Ruddlesden-Popper phase Ba₅Sn₄O₁₃, σ = 0, I4/mmm, ideal-RP-cell axes a ≤ b, monodomain, 0 K, clamped (fixed-strain) response | r2SCAN+rVV10 with PBEsol's Born charges and ε∞ (remark: not checked against measurements) | differential permittivity along b averaged over fields from −1 to +1 MV/cm: 18.4 | change in polarization along b on applying 1 MV/cm: 1.54 μC cm⁻² | energy storage density at 1 MV/cm along b: 0.77 J/cm³
polar orthorhombic (Pca21) HfO₂ with La on 6.25% of the cation sites and compensating vacancies on 1.56% of the O sites, film orientation (001), biaxial strain -3%, one Hf₃₀La₂O₆₃ SQS, switching path: uniform, via tetragonal | HSE06 on r2SCAN+rVV10 geometries (remark: not checked against measurements; the tetragonal structure is distorted) | transition-state energy for polarization switching, relative to the initial polar state: 73.3 meV per formula unit